{"compound": "tetragonal CsPb2F5", "space_group": "I4/mcm", "method": "GGA-PBE", "net moment [μB/atom]": 0.00}
{"compound": "monoclinic TmCoNi3B4", "space_group": "C2", "system": "spin-unpolarized", "method": "GGA-PBE", "volume [Å³/atom]": 9.8}